DFT results

Q: What does SCAN give for Sn5C4Ge (R3m)?
A: The density of states within about 0.2 eV of the Fermi level is 0.292 states/eV per atom.

Task: estimate the LDA result for InAuO (Cmme, No. 67).
Answer: density of states within about 0.4 eV of the Fermi level 0.134 states/eV per atom